Computed values

| Crystal | Symmetry | Case | Functional | Remark | Result |
|---|---|---|---|---|---|
| Pd2Ni2AgIn5 | P3m1 | neutral In vacancy (site 5 of 5), 30-atom cell, from the pure elements | HSE06 | doubtful: it includes the strain energy of another functional's geometry | defect formation energy 2.45 eV |
| rhombohedral Al7P3As4 | #160 | Si incorporated on the Al sublattice (Si_Al) (site 2 of 7), substituted fraction x = 1/21 | HSE06 | doubtful: it includes the strain energy of another functional's geometry | ΔE_sub 2.36 eV |
| Ba2SrAu | P4/mmm | neutral Au interstitial, 32-atom cell, from the pure elements | optB88-vdW | doubtful: it includes the strain energy of another functional's geometry | defect formation energy -1.86 eV |
| HfNbSn2S8 | - | 2D slab | r²SCAN | - | workfunction 5.76 eV |
| hexagonal InAl3Te4 | #186 | Si incorporated on the Al sublattice (Si_Al) (site 2 of 3), substituted fraction x = 1/18 | PBE0-1/3 | - | computed occupied-unoccupied gap 0.000 eV |
| orthorhombic AgIn2SbTe2 | #36 | - | HSE06 | - | enthalpy of formation -0.27 eV per atom |
| trigonal SnMoSe3Te | #156 | Sb incorporated on the Te sublattice (Sb_Te), substituted fraction x = 1/4 | r2SCAN+rVV10 | - | cell parameter a 3.617 Å; cell parameter along the c axis 12.62 Å; average nearest-neighbor distance at the 3-coordinate dopant site 2.797 Å; ΔV_atom/V_atom -1.839 % |
| Si | C2/m | neutral Si vacancy (site 2 of 3), 54-atom cell, from the pure elements | MACE-MPA-0 (machine-learned potential) | - | defect formation energy 2.47 eV |
| trigonal TaPt3Se8 | #164 | - | r2SCAN+D3(BJ) | - | cell parameter a 3.663 Å; cell parameter along the c axis 22.61 Å |
| CoNiSi4 | Pmmn | (100) surface, 5.6 Å film | PBEsol | - | surface energy γ 1.85 J m⁻² |
| MgHf2In3 | P4/mmm | - | PET-OMAD-S (machine-learned potential) | - | enthalpy of formation -0.17 eV per atom |
| CoNiInSb | P21 | (100) surface, 4.9 Å film | HSE06 | - | workfunction 4.51 eV |